Formula, Symmetry, System, Method, Remark, Result, experimental value
Sb2SnTe4, -, ultrathin sheet, DFT-PBE, -, electron affinity 4.31 eV, -
Ga3AlO6, R3, "Pb substituting for Al, 1 in 4", PW91, doubtful: it includes the strain energy of another functional's geometry, substitution energy E_sub 7.61 eV, -
LuO4Ta(001), P2/c, 7.9 Å thick film, DFT-PBE, -, ionization potential 6.28 eV, -
AlAs4GaIn6Sb4, Pm, -, DFT-PBE, -, mean atomic volume 31.2 Å^3/atom, -
In2CS, P3m1, "Sn substituting for In (4-fold site), under +1% of biaxial strain in the (0001) plane (on the ordered crystal's own axes), 25% Sn", DFT-PBE, doubtful, total spin moment ms of the cell 0.338 μB; maximum spin magnetic moment on a single atom 0.082 μB, -
As4AuPt3Sr4, Pmm2, "neutral Pt vacancy (site 2 of 3), 24-atom simulation cell", revTPSS, doubtful, electronic density of states near the Fermi level (within about 0.4 eV) 0.388 states/eV per atom, -
SiTh, P6_3/mmc, "neutral Si vacancy, 32-atom simulation cell", DFT-r2SCAN, -, electronic density of states near the Fermi level (within about 0.4 eV) 0.403 states/eV per atom, -
HfO4Sn(010), Cmmm, 10.2 Å thick film, DFT-PBE, doubtful: it includes the strain energy of another functional's geometry, surface energy σ 1.26 J/m2, -
O2Si(110), I-4, 6.3 Å thick film, DFT-PBE, -, ionization potential 8.13 eV, O2Si (amorphous): ionisation energy 9.4 eV
Ga2Te3(11-20), R-3m, 8.1 Å thick film, DFT-PBEsol, -, surface energy σ 0.27 J/m2, -
Ni2GeSi, Pmm2, "(110) surface, 4.6 Å film", DFT-r2SCAN, -, WF 4.84 eV, -
GaGeLi(11-20), P6_3mc, 10.5 Å thick film, DFT (LDA), doubtful: the gap is so narrow that the bands may be crossed or inverted, computed smallest valence-to-conduction band gap at the same k-point 0.390 eV, -
CoGe4NiPt6Si4, Cm, -, DFT-PBE, -, computed energy gap 0.00 eV, -
Hf3O8Ti, C222, -, LAK, doubtful: it includes the strain energy of another functional's geometry, formation energy from the elements -3.80 eV atom⁻¹, -
AgFO3S, C2/m, "ultrathin sheet, thickness 1 layer", HSE06@PBE, -, computed smallest valence-to-conduction band gap at the same k-point 4.079 eV, -
O2Zr(100), C2/m, 6.3 Å thick film, DFT-r2SCAN, -, computed energy gap 4.82 eV, bulk O2Zr (phase not stated): band gap 5.8 eV (indirect)
Mo3N4Ta, P-6m2, "Bi substitutional on Ta, 1 out of 4", PET-MAD-S 1.6 (machine-learned potential), -, substitution energy E_sub 7.21 eV, -
Ge8MoTiW2, Pm, -, DFT-PBEsol, -, mean atomic volume 15.7 Å^3/atom, -
Ir2NiPtSi4, Pm, "neutral Si vacancy (site 3 of 4), 32-atom simulation cell", vdW-DF-C09, -, electronic density of states near the Fermi level (within about 0.4 eV) 0.300 states/eV per atom, -
α-AlLiO2, R-3m, -, PW91, doubtful: it includes the strain energy of another functional's geometry, formation energy from the elements -2.83 eV atom⁻¹, "AlLiO2 (phase not stated): formation enthalpy -284.5 kcal/mol, or -3.084 eV/atom"
orthorhombic Br2Ca, -, -, DFT-HSE06, -, computed smallest valence-to-conduction band gap at the same k-point 5.997 eV, -
BiNaS2, R-3m, "neutral S interstitial, 28-atom simulation cell", DFT-PBEsol, -, maximum atomic displacement in the host lattice 0.872 Å, -
HSi3, P-3m1, "ultrathin sheet, thickness 1 layer", WC, -, computed energy gap 0.82 eV, -
AsGa2N(11-20), P3m1, 7.1 Å thick film, DFT-PBEsol, -, surface energy σ 0.13 J/m2, -
O6SnSr2Zr, I4/m, -, DFT-r2SCAN, -, a 5.742 Å; c-axis lattice parameter 8.277 Å, -
CeOPRu(100), P4/nmm, 8.0 Å thick film, DFT-PBE, -, WF 3.76 eV, -
omega-phase Ti(10-10), -, 6.6 Å thick film, DFT-PBE, -, electronic density of states near the Fermi level (within about 0.2 eV) 1.820 states/eV per atom, -
LaRhSi3(100), I4mm, 4.2 Å thick film, DFT-PBEsol, -, WF 4.16 eV, -
Co2ZrSi2, Fmmm, "neutral Zr vacancy, under -1% of biaxial strain in the (110) plane (on the ordered crystal's own axes), 25-atom cell", DFT-r2SCAN, -, electronic density of states near the Fermi level (within about 0.4 eV) 0.482 states/eV per atom, -
Au3BiCu2In2Sn, P3m1, -, PBE+D3(BJ), -, formation energy from the elements 0.02 eV atom⁻¹, -
wurtzite SZn(11-20), P6_3mc, 7.6 Å thick film, DFT-PBE, -, electron affinity 3.43 eV, "SZn (zincblende, F-43m): electron affinity 3.9 eV"
NbSe4Tl3, I-43m, "Ta substitutional on Nb, 1 out of 4", PET-OMat-S (machine-learned potential), -, substitution energy E_sub -0.09 eV, -